Simulation summary

ScNbVMo [Pm] / DFT-PBE / DOS near E_F (about ±0.2 eV) 1.284 states/eV per atom / Fermi-surface average of v_F 2.773 10⁵ m/s
VTeSe, nanosheet, fixed NbTeSe cell / DFT-PBEsol / DOS near E_F (about ±0.2 eV) 0.464 states/eV per atom / spin polarisation in the vicinity of the Fermi level -36.62 % / max. atomic spin moment m_s 0.728 μ_B